Calculated properties

Task: estimate the r²SCAN+rVV10 result for a neutral Fe vacancy in LiFePb2O6 [R3] (40-atom cell) (remark: doubtful: the cells may be in different spin or electronic states, so their differences needn't come from the stated change).
Answer: density of states N(E) averaged over approximately E_F ± 0.4 eV 0.091 states/eV per atom, electron spin polarization in an energy window around E_F -93.25 %, total spin magnetic moment of the cell 6.018 μ_B and max. atomic spin moment m_s 1.668 μ_B

Task: estimate the PBEsol+DMFT result for Cr substituting for Pt in Li2PtH6 [Fm-3m] (1 in 8).
Answer: largest local d moment surviving at long times in the paramagnet 3.187 μ_B and highest instantaneous on-site magnetic moment of the d electrons 3.341 μ_B

Q: What does r²SCAN+rVV10 give for ordered Sn1.5Ge1.5Cl8 [P1, No. 1]?
A: The ΔE_f is -1.03 eV atom⁻¹.

Q: What does DFT-PBEsol give for Sr2Ca2S3O [Imm2, No. 44]?
A: The direction-averaged optical dielectric constant is 4.845 and the direction-averaged n(0) is 2.201.

Task: estimate the HISS result for MgFeRhPt(110) surface [F-43m, No. 216] (t_film = 6.4 Å) (remark: doubtful: the cells may be in different spin or electronic states, so their differences needn't come from the stated change).
Answer: density of states N(E) averaged over approximately E_F ± 0.2 eV 0.221 states/eV per atom, electron spin polarization in an energy window around E_F 1.35 % and max. atomic spin moment m_s 3.733 μ_B

Q: What does DFT-HSE06 give for a neutral native O interstitial in Ba4Cu3O6Se [Im-3m, No. 229] (cell size N_atoms = 28)?
A: The density of states N(E) averaged over approximately E_F ± 0.4 eV is 0.127 states/eV per atom.

Task: estimate the MACE-MPA-0 (machine-learned potential) result for a neutral native In interstitial in In5GaAl2As8 [Pm, No. 6] (32-atom supercell, elemental reference states).
Answer: formation enthalpy 1.69 eV

Q: What does r²SCAN+SOC give for the (100) surface of Ba2Cu4Zn5 [C2/m] (5.1 Å film)?
A: The vacuum work function is 2.12 eV.